{"compound": "TiN(100) (clean surface)", "system": "surface Ti atom (bonded to 5 N, and to I of the adsorbate; 0.1 Å below the adsorbate-free surface's top heavy atom; one of 4 alike) beside intact adsorbed HfI4, adsorbate coverage of 0.86 per nm²", "method": "r2SCAN+rVV10", "shortest bond length Ti-N [Å]": 2.05, "longest bond length Ti-N [Å]": 2.23, "bond length Ti-I (to the adsorbate) [Å]": 2.98}